Formula; Case; Functional; Remark; Vacuum work function [eV]
InSbTe3; nanosheet, same cell size and shape as BiSbTe3; DFT-PBEsol; doubtful; 5.31